Calculated properties

Compound  Symmetry  System  Method  Valence band maximum below the vacuum level [eV]
hexagonal Mg4SSe3  No. 187  (11-20) surface plane, film 11.1 angstroms in thickness  r2SCAN  5.59